Calculated properties

## InKSe (space group Pmn2_1)
DD-r2SCANH with spin-orbit coupling results
calculated band gap: 1.96 eV

## spinel Fe2MgO4(311) surface
r2SCAN+U results
remark: may be polar
specific surface energy: 1.52 J/m2

## Ti3ScB6C(01-18) surface (space group R3m)
DFT-r2SCAN results
specific surface energy: 3.09 J/m2

## ordered K0.5Na0.5VWO6 (space group Pc)
DFT-r2SCAN results
mass per unit volume: 4.50 g/cm³
energy above the lowest-energy combination of other phases: 39 meV atom⁻¹
crystal binding energy relative to isolated atoms: 5.79 eV/atom

## Ni2TbSi2 (space group I4/mmm)
DFT-r2SCAN results
formation energy: -0.88 eV/atom

## ordered ZnTe0.25Se0.75 (space group P-43m)
r2SCAN+rVV10 results
formation energy: -0.73 eV/atom

## ordered CsHg0.5Cd0.5Br3 (space group Fm-3m), temperature: 600, bands: hse06
Boltzmann transport at a constant relaxation time (r2SCAN's bands fitted to HSE06's, with spin-orbit coupling) results
Seebeck coefficient α (no doping, 600 K): -267 μV K⁻¹

## TaHfCs2ON3 (space group Pbca)
DFT-HSE06 results
calculated band gap: 3.44 eV